DFT results

carbon (C), substitutional fluorine impurity in a sheet, 1 in 32 / GGA-PBEsol / cell parameter a: 2.458 Å / geometric thickness (center to center of the outermost atoms): 1.995 Å / mean dopant-site bond length (CN = 3): 2.025 Å / per-atom area change ΔA/A0: -2.202 %
W3Mo5N8 (P-6m2), sulfur incorporated on the nitrogen sublattice (site 4 of 4), 4.17% S / r²SCAN / cell parameter a: 2.863 Å / lattice parameter c: 23.14 Å / mean dopant-site bond length (CN = 6): 2.320 Å / ΔV/V (per-atom volumes): 1.796 %
Na4BaS2I2 (P4/mmm), tellurium incorporated on the iodine sublattice (4-fold site), 25% Te / GGA-PBEsol / cell parameter a: 5.119 Å / lattice parameter c: 11.46 Å / mean dopant-site bond length (CN = 4): 3.620 Å / ΔV/V (per-atom volumes): -0.835 %
Al5PSbAs3 (P1) / GGA-PBEsol / cell parameter a: 4.056 Å / cell length b: 5.716 Å / lattice parameter c: 10.74 Å
KZnBi (P4/nmm) / r²SCAN / cell parameter a: 4.752 Å / lattice parameter c: 8.156 Å
VSnSe4 (P2/m) / r2SCAN+D3(BJ) / cell parameter a: 5.887 Å / cell length b: 3.611 Å / lattice parameter c: 6.578 Å / calculated density: 5.766 g/cm^3 / nearest-neighbor distance averaged over all atoms: 2.562 Å / conventional unit cell angle β: 90.25 degrees
HfZrSe3S3 (Pm), arsenic incorporated on the sulfur sublattice (site 3 of 3), 1 in 12 / PBE+D3(BJ) / cell parameter a: 5.221 Å / cell length b: 3.613 Å / lattice parameter c: 9.140 Å / mean dopant-site bond length (CN = 4): 2.843 Å / ΔV/V (per-atom volumes): -0.865 %
GeSi3C3Sn (P3m1), Al substituting for Si (next to 1 C), 1 in 12 / GGA-PBE / cell parameter a: 3.374 Å / lattice parameter c: 11.60 Å / mean dopant–nearest-neighbour distance: 1.914 Å / ΔV/V (per-atom volumes): 0.082 %
Mg6S2Se3Te (P3m1) / GGA-PBEsol / cell parameter a: 4.190 Å / lattice parameter c: 20.49 Å
MgCdZn4O6 (P3m1) / GGA-PBEsol / cell parameter a: 3.261 Å / lattice parameter c: 16.21 Å
Mn2FeSi (Fm-3m) / GGA-PBEsol (remark: not the ground state) / cell parameter a: 5.533 Å
tungsten sulfoselenide (WSeS) (P-6m2), antimony incorporated on the sulfur sublattice (site 1 of 2), 1 in 12 / PBE+D3(BJ) / cell parameter a: 3.223 Å / lattice parameter c: 25.12 Å / mean dopant-site bond length (CN = 3): 2.743 Å / ΔV/V (per-atom volumes): 1.365 %
Ti2MnOs (Fm-3m), zinc incorporated on the manganese sublattice, 1 in 8 / GGA-PBE / cell parameter a: 6.105 Å / mean dopant-site bond length (CN = 8): 2.698 Å / ΔV/V (per-atom volumes): 0.576 %
MgCd4ZnS6 (P3m1), silver incorporated on the cadmium sublattice (site 3 of 4), 1 in 16 / GGA-PBEsol / cell parameter a: 4.031 Å / lattice parameter c: 19.92 Å / mean dopant-site bond length (CN = 4): 2.469 Å / ΔV/V (per-atom volumes): -0.517 %
CoPtAgAl (F-43m) / GGA-PBEsol / cell parameter a: 6.064 Å / calculated density: 11.58 g/cm^3 / nearest-neighbor distance averaged over all atoms: 2.626 Å / minimum distance between any two atoms: 2.626 Å
Ta3Nb5N8 (P3m1), oxygen incorporated on the nitrogen sublattice (site 1 of 8), 12.5% O / GGA-PBEsol / cell parameter a: 2.926 Å / lattice parameter c: 23.07 Å / mean dopant-site bond length (CN = 6): 2.272 Å / ΔV/V (per-atom volumes): 0.436 %
HfTiSbP (P6_3mc) / GGA-PBE / cell parameter a: 3.729 Å / lattice parameter c: 12.91 Å / calculated density: 8.097 g/cm^3 / nearest-neighbor distance averaged over all atoms: 2.585 Å / minimum distance between any two atoms: 2.470 Å
Hf3VN4 (Cmmm) / GGA-PBEsol / cell parameter a: 6.215 Å / cell length b: 8.839 Å / lattice parameter c: 3.148 Å / calculated density: 12.34 g/cm^3 / nearest-neighbor distance averaged over all atoms: 2.200 Å / Hf–neighbour distance averaged over the 6 closest atoms: 2.218 Å
Be3CdO4 (Pm), In substituting for Cd, 1 in 4 / GGA-PBEsol / cell parameter a: 4.553 Å / cell length b: 2.826 Å / lattice parameter c: 5.955 Å / mean dopant-site bond length (CN = 4): 2.176 Å / ΔV/V (per-atom volumes): 1.127 %
Zn2SSe (P3m1) / GGA-PBEsol / cell parameter a: 3.876 Å / lattice parameter c: 6.372 Å / calculated density: 4.842 g/cm^3 / nearest-neighbor distance averaged over all atoms: 2.349 Å / minimum distance between any two atoms: 2.319 Å
Si4Ge3C (P-43m) / GGA-PBE / cell parameter a: 5.284 Å
InGaSeTe (R3m), iodine incorporated on the tellurium sublattice, under -1.5% of biaxial strain in the (0001) plane (on the ordered crystal's own axes), 14.3% I / PBE+D3(BJ) / cell parameter a: 3.999 Å / lattice parameter c: 25.09 Å / mean dopant-site bond length (CN = 3): 2.829 Å / ΔV/V (per-atom volumes): 0.179 %
CuGaAsBr (R3m) / GGA-PBE / cell parameter a: 4.064 Å / lattice parameter c: 20.41 Å / calculated density: 4.916 g/cm^3 / nearest-neighbor distance averaged over all atoms: 2.425 Å / minimum distance between any two atoms: 2.331 Å
TiZrN2 (R-3m), oxygen incorporated on the nitrogen sublattice, 1 in 14 / GGA-PBE / cell parameter a: 3.138 Å / lattice parameter c: 15.36 Å / mean dopant-site bond length (CN = 6): 2.311 Å / ΔV/V (per-atom volumes): 0.251 %
Na2AgIn3S6 (C2/m), P substituting for S (site 2 of 2), 1 in 18 / GGA-PBEsol / cell parameter a: 6.564 Å / cell length b: 11.37 Å / lattice parameter c: 6.841 Å / mean dopant-site bond length (CN = 6): 2.714 Å / ΔV/V (per-atom volumes): 0.145 %
Zr3CN (R3c), sulfur incorporated on the carbon sublattice, 1 in 6 / r²SCAN / cell parameter a: 5.744 Å / lattice parameter c: 16.06 Å / mean dopant-site bond length (CN = 6): 2.477 Å / ΔV/V (per-atom volumes): 2.238 %
InGa3Te4 (P3m1), silicon incorporated on the gallium sublattice (site 1 of 6), 5.56% Si / r2SCAN+D3(BJ) / cell parameter a: 4.130 Å / lattice parameter c: 34.20 Å / mean dopant-site bond length (CN = 4): 2.569 Å / ΔV/V (per-atom volumes): -0.339 %
In2SeS (P3m1) / PBE+D3(BJ) / cell parameter a: 3.956 Å / lattice parameter c: 32.95 Å
Ta3Nb3C2N4 (Pm) / GGA-PBE / cell parameter a: 5.223 Å / cell length b: 5.868 Å / lattice parameter c: 5.300 Å / conventional unit cell angle β: 119.5 degrees
Hg2Zn4S5Se (Cm) / GGA-PBEsol / cell parameter a: 6.807 Å / cell length b: 3.930 Å / lattice parameter c: 19.62 Å
silicon carbide (SiC) (Imm2), aluminum incorporated on the silicon sublattice, under -3% of biaxial strain in the (110) plane, 1 in 16 / GGA-PBEsol / cell parameter a: 2.990 Å / cell length b: 3.140 Å / lattice parameter c: 4.228 Å / mean dopant-site bond length (CN = 4): 1.949 Å / ΔV/V (per-atom volumes): 0.743 %
pyrochlore lanthanum dititanate, niobium incorporated on the titanium sublattice, 1 in 8 / r²SCAN / cell parameter a: 10.47 Å / mean dopant-site bond length (CN = 6): 2.001 Å / ΔV/V (per-atom volumes): 1.206 %